DFT results

- Au₈S [F4̄3m, cubic]: DFT-LDA (remark: doubtful: it includes the strain energy of another functional's geometry) energy of formation 0.4 eV/atom
- CaPbRu₂O₆ [I4̄2m, tetragonal]: DFT (PBE) energy of formation -1.4 eV/atom
- Pb2ZrHfO6 [R3m]: revPBE (remark: doubtful: it includes the strain energy of another functional's geometry) energy of formation -2.4 eV/atom
- CuAu-I ordered InGaAs₂ [P4̄m2, tetragonal]: PET-MAD-S 1.6 (machine-learned potential) energy of formation -0.4 eV/atom
- LuTaN₂F₂ [P4̄m2, tetragonal]: rev-vdW-DF2 (remark: doubtful: it includes the strain energy of another functional's geometry) energy of formation -2.4 eV/atom
- In2NiF4 [I4/mmm]: r2SCAN+rVV10 (remark: not the ground state) energy of formation -1.9 eV/atom
- KYHf₂O₆ [Amm2, orthorhombic]: RPBE energy of formation -3.1 eV/atom
- RhCuAl [P3m1, trigonal]: DFT (PBEsol) energy of formation -0.3 eV/atom
- K₂NbSbO₆ [Fm3̄m, cubic]: revPBE (remark: doubtful: it includes the strain energy of another functional's geometry) energy of formation -1.9 eV/atom
- Ni₄FePt₃ [I4/mmm, tetragonal]: r2SCAN meta-GGA energy of formation -0.2 eV/atom
- YAlSi₂O₇ [C2, monoclinic]: r2SCAN meta-GGA (remark: doubtful: it includes the strain energy of another functional's geometry) energy of formation -3.3 eV/atom
- K4SbVO6 [P3]: r2SCAN meta-GGA energy of formation -1.9 eV/atom